## Sc6P3Sb2Bi [C2/m, No. 12]
SCAN results
mean density of states in a window of roughly ±0.4 eV centred on E_F: 0.254 states/eV per atom

## V2CoPd [P4/mmm, No. 123]
r²SCAN+SOC results
mean density of states in a window of roughly ±0.4 eV centred on E_F: 0.989 states/eV per atom

## RhNi2Al3 [P4/mmm], Li substituting for Ni, 1 in 8
HSE06 results
mean density of states in a window of roughly ±0.4 eV centred on E_F: 0.247 states/eV per atom

## Nb6WPd [I4/mmm, No. 139], Mo(Nb) (next to 12 Nb, 1 Pd and 1 W), 1 in every 24 substituted
HSE06 results
mean density of states in a window of roughly ±0.4 eV centred on E_F: 0.643 states/eV per atom

## Cu3ZnAl2 [Imma, No. 74], Zn(Cu) (q = 0) (14-fold site), supercell size: 24 atoms
LDA results
mean density of states in a window of roughly ±0.4 eV centred on E_F: 0.213 states/eV per atom

## HfMoS2Te2 [Cm, No. 8]
MS-PBEl results
mean density of states in a window of roughly ±0.4 eV centred on E_F: 0.402 states/eV per atom

## Mg3Ge2 [P43212]
r2SCAN results
mean density of states in a window of roughly ±0.4 eV centred on E_F: 0.270 states/eV per atom

## FeSi-type PtAl
MS1 results
mean density of states in a window of roughly ±0.4 eV centred on E_F: 0.225 states/eV per atom

## CaPtGe [P21/c, No. 14], Al(Ge), 25% Al-doped
HSE06 results
mean density of states in a window of roughly ±0.4 eV centred on E_F: 0.250 states/eV per atom

## Ba2ZrFeO6 [I4/mmm, No. 139], V(O) (q = 0), supercell size: 30 atoms
HSE06 results
mean density of states in a window of roughly ±0.4 eV centred on E_F: 0.089 states/eV per atom
spin polarization near the Fermi level: 99.05 %
cell spin magnetic moment: 14 μB
largest single-site spin moment (m_max): 4.087 μB

## CaNi2Cu4 [I4/mmm, No. 139], Au(Ni), 1 in every 8 substituted
PBEsol results
mean density of states in a window of roughly ±0.4 eV centred on E_F: 0.589 states/eV per atom

## Y2Co3Ge [R-3m, No. 166]
TM results
remark: doubtful: the cells may be in different spin or electronic states, so their differences needn't come from the stated change
mean density of states in a window of roughly ±0.4 eV centred on E_F: 1.090 states/eV per atom

## Y3ZrO [Pm-3m], neutral Zr vacancy, 40-atom cell
HSE06 results
mean density of states in a window of roughly ±0.4 eV centred on E_F: 0.976 states/eV per atom

## Zr2TaS6, neutral Zr vacancy in a sheet, 27-atom cell
r2SCAN results
remark: doubtful
mean density of states in a window of roughly ±0.4 eV centred on E_F: 0.369 states/eV per atom

## ordered Zr0.5Ti0.5VSi4 [P1, No. 1]
HSE06 results
mean density of states in a window of roughly ±0.4 eV centred on E_F: 0.338 states/eV per atom

## Ti2Co3Ni4Al5 [P4mm], Li substituting for Ni (site 3 of 4), 25% Li
BEEF-vdW results
mean density of states in a window of roughly ±0.4 eV centred on E_F: 0.699 states/eV per atom
spin polarization near the Fermi level: 4.42 %
cell spin magnetic moment: 0.621 μB
largest single-site spin moment (m_max): 0.393 μB